Computed values

[DFT (r2SCAN)] IrSn2Sr2 (C2/m): mean Bader basin volume (Sr) = 20.9 Å³, mean Bader basin volume (Ir) = 31.6 Å³, mean Bader basin volume (Sn) = 34.9 Å³
[r2SCAN+rVV10] Au2BrCs4H (P2/m): electron density of states mass = 0.89 m_e, effective density of conduction states at 300 K = 2.1e+19 per cm³, distance to the next conduction band = 0.07 eV, hole mass = 1.2 m_e, hole density of states mass = 1.5 m_e, effective density of valence states at 300 K = 4.4e+19 per cm³
[DFT (r2SCAN)] Ga8NiY2 (P4/mmm): width of hyperbolic range = 0.00 eV, mean interband ε2 from 800 to 2500 nm = 44
[r2SCAN+U+rVV10 shifted to the HSE06 gap] CrF2FeO2 (Pmm2): refractive index at 589 nm (along a) = 2.00, refractive index at 589 nm (along b) = 2.12, refractive index at 589 nm (along c) = 1.86
[r2SCAN+U] α-ferric oxide: field gradient Vzz (Fe) = 2.24 ×10²¹ V/m², field gradient's asymmetry (Fe) = 0.00, field gradient Vzz (O) = -3.99 ×10²¹ V/m², field gradient's asymmetry (O) = 0.57, quadrupole coupling size (O) = 2.47 MHz, highest NQR line (O) = 0.702 MHz
[DFT (r2SCAN)] S2TeTi2 (P2_1/m): electrons per atom (filled shells, Ti 3d) = 2.8, band centre from the Fermi level (filled shells, Ti 3d) = -2.73 eV, electrons per atom (filled shells, Te 5s) = 1.8, band centre from the Fermi level (filled shells, Te 5s) = -11.34 eV, electrons per atom (filled shells, Te 5p) = 4.4, band centre from the Fermi level (filled shells, Te 5p) = -2.89 eV
[r2SCAN+rVV10] C14H10CoN6O4 (Cc): field gradient Vzz (Co) = 11.5 ×10²¹ V/m², field gradient's asymmetry (Co) = 0.51, quadrupole coupling size (Co) = 117 MHz, highest NQR line (Co) = 24.4 MHz
[r2SCAN+U] Ga2MoNiO6 (C2/c): elastic constant (C11) = 265 GPa, elastic constant (C12) = 139 GPa, elastic constant (C13) = 130 GPa, elastic constant (C22) = 249 GPa, elastic constant (C23) = 134 GPa, elastic constant (C33) = 298 GPa